First-principles data

[ωB97M-V/C-PCM//B3LYP-D4] aqueous cleavage of the In-O bond of In(OH)2(H2O)-OZn(OH)(H2O)2 (a cluster model of an oxide of In, Ga, Zn or Sn, such as IGZO or ITO) by HF with H3O⁺, via initial addition of the incoming ligand to the metal, 1 M etchant as a preformed complex, 3 added explicit waters (remark: this method missed its lab check; includes the metal's uptake of water; the metal may hold too few waters; forms with a further bridge, which can be much lower, were left out): ΔG of TS1 for In-F bond formation at 25 °C with respect to the separate reactants = -108.1 kJ mol⁻¹, relative Gibbs energy ΔG of the intermediate (bond uncleaved, incoming non-water group bound to the metal, 25 °C, separated reactants as zero) = -158.3 kJ mol⁻¹, Gibbs free energy ΔG at 25 °C of the second transition state, in which the In–O bond breaks and H is transferred, referenced to infinitely separated reactants = -104.6 kJ mol⁻¹, Gibbs free energy of the product complex relative to the separated reactants at 25 °C = -136.1 kJ mol⁻¹
[PBE0-D3(BJ)/SMD//B3LYP-D4] NH4⁺-assisted cleavage by F⁻ of the Si–Ge bond in a SiH(GeH3)2-GeH3 cluster representing SiGe in water, 3 additional explicit water molecules, 1 M preassociated etchant, associative pathway (remark: this method missed its lab check; no saddle was found, so a constrained structure stands in for it; in ωB97M-V/SMD it lies below a neighboring minimum, so is no barrier from that side): ΔG of TS1 for Si-F bond formation at 25 °C with respect to the separate reactants = 60.4 kJ mol⁻¹
[r2SCAN-D4/SMD//B3LYP-D4] aqueous cleavage of the Si-Si bond of SiH2-SiH2 in the ring SiH2(SiH2)5 (a cluster model of amorphous silicon) by HF, associative pathway, 3 additional explicit waters, etchant concentration 1 mol/L (remark: this method missed its lab check; in ωB97M-V/SMD it lies below a neighboring minimum, so is no barrier from that side): Gibbs energy change at 25 °C on going from the separated reactants to transition state 1 (Si-F formation accompanied by 2 H transfers) = 75.9 kJ mol⁻¹
[PBE0-D3(BJ)/SMD//B3LYP-D4] hydrolytic cleavage of the Si-O linkage of Si(CH2OH)(OH)2-OSiH3 by H3O⁺(aq) (cluster model, low-k film or silane monolayer), associative pathway, 3 additional explicit waters, etchant concentration 1 mol/L (remark: this method missed its lab check; in ωB97M-V/SMD it lies below a neighboring minimum, so is no barrier from that side; probably too high, as the hydronium must stay beside the bond): Gibbs energy change at 25 °C on going from the separated reactants to transition state 1 (Si-O formation accompanied by 2 H transfers) = 77.0 kJ mol⁻¹, Gibbs free energy ΔG at 25 °C of the second transition state, in which the Si–O bond breaks and H is transferred, referenced to infinitely separated reactants = 73.8 kJ mol⁻¹
[PBE0-D3(BJ)/SMD//B3LYP-D4] H3PO4-assisted attack of water on Si(OH)3-OHf(OH)3 (a cluster representing hafnium silicate) that breaks the Si–O bond in aqueous solution, associative pathway, 3 additional explicit waters, etchant concentration 1 mol/L (remark: this method missed its lab check; in ωB97M-V/SMD it lies below a neighboring minimum, so is no barrier from that side; includes the metal's uptake of water; the metal may hold too few waters; forms with a further bridge, which can be much lower, were left out): Gibbs energy change at 25 °C on going from the separated reactants to transition state 1 (Si-O formation accompanied by 2 H transfers) = 5.6 kJ mol⁻¹, Gibbs free energy of TS2 (Si–O bond cleavage) relative to the separated reactants at 25 °C = 11.0 kJ mol⁻¹
[DLPNO-CCSD(T)/CBS//B3LYP-D4 plus ωB97M-V/SMD solvation] F⁻-induced Si–Ge bond scission in the SiGe model cluster Si(OH)F2-GeH3 in water, associative pathway, 3 additional explicit waters, etchant concentration 1 mol/L (remark: this method missed its lab check; in ωB97M-V/SMD it lies below a neighboring minimum, so is no barrier from that side): ΔG of TS1 for Si-F bond formation at 25 °C with respect to the separate reactants = 19.6 kJ mol⁻¹, TS3 free energy referenced to the free reactants (H transfer, 25 °C) = 25.5 kJ mol⁻¹, free energy of the H-transfer transition state TS4 relative to the isolated reactants at 25 °C = 36.3 kJ mol⁻¹
[PBE0-D3(BJ)/SMD//B3LYP-D4] reaction Si(SiH3)F2-SiH3 + F⁻ (Si-Si cleavage, aqueous, Si cluster model), 1 further explicit water, etchant at 1 mol/L, associative path (remark: this method missed its lab check; no saddle was found, so a constrained structure stands in for it; in ωB97M-V/SMD it lies below a neighboring minimum, so is no barrier from that side; with so few waters the separated reactants lie too high, so the etchant seems too reactive): ΔG of TS1 for Si-F bond formation at 25 °C with respect to the separate reactants = 29.2 kJ mol⁻¹, G_rel of the second TS (Si–Si bond rupture, 25 °C, zero at the isolated reactants) = 11.5 kJ mol⁻¹
[r2SCAN-D4/SMD//B3LYP-D4] HF2⁻-mediated Ge–Si bond scission in the SiGe model cluster Ge(SiH3)(OH)2-SiH3 in water, associative pathway, 6 additional explicit waters, etchant concentration 1 mol/L (remark: this method missed its lab check; no saddle was found, so a constrained structure stands in for it): ΔG of TS1 for Ge-F bond formation at 25 °C with respect to the separate reactants = 61.9 kJ mol⁻¹